When NaCu2SbCl6 (space group R-3) is calculated with r2SCAN+rVV10, the VB1–VB2 splitting is 0.00 eV. When Li2PrIrH8 (space group P-3m1) is calculated with r²SCAN, the VB1–VB2 splitting is 0.83 eV. We ran r2SCAN+rVV10 on Ba3SnAs4 (space group Pnma) and found that its VB1–VB2 splitting is 0.00 eV. We ran r2SCAN+rVV10 on CsLaZn2Br8 (space group R-3) and found that its VB1–VB2 splitting is 0.00 eV. When TlNbV2O8 (space group Pnma) is calculated with r²SCAN, the VB1–VB2 splitting is 0.00 eV. When Sr4PbO5 (space group I4) is calculated with r²SCAN, the VB1–VB2 splitting is 1.29 eV. We ran r2SCAN+rVV10 on C16H19NO (space group P-1) and found that its VB1–VB2 splitting is 0.01 eV. When K2AgSb (space group Cmcm) is calculated with r2SCAN+rVV10, the VB1–VB2 splitting is 0.29 eV. When C4H5N5O4 (space group Pc) is calculated with r2SCAN+rVV10, the VB1–VB2 splitting is 0.03 eV. When AcGaF6 (space group R-3m) is calculated with r²SCAN, the VB1–VB2 splitting is 0.43 eV. When AgGaSiS4 (space group I-4) is calculated with r²SCAN, the VB1–VB2 splitting is 0.33 eV. We ran r2SCAN+rVV10 on C7H15NO4 (space group P2_1) and found that its VB1–VB2 splitting is 0.00 eV.